Computed values

We ran HSE06 hybrid DFT on Ta5Pd (P4/mmm) and found that its DOS within ~0.4 eV of E_F is 0.769 states/eV per atom.

When Ru6Cu2IrCo6 (Cm) is calculated with r2SCAN meta-GGA (remark: not the ground state), the DOS within ~0.4 eV of E_F is 1.093 states/eV per atom, the spin polarisation near the Fermi level is -12.62 % and the largest local magnetic moment (spin contribution) is 1.919 Bohr magnetons.